Calculated properties

A molybdenum interstitial defect (Mo_i) in monoclinic hafnium oxide (space group P21/c, no. 14) (total spin moment of 2 μB in the +4 charge state and 1 μB in the +3 charge state) was studied in DD-r2SCAN (remark: the spin is unsure; an unsure charge correction; such values missed their lab check), where its vertical emission energy if radiative (electron capture at charge +4) equals 3.27 eV and its vertical photoionization energy (electron release from charge +3) equals 5.02 eV.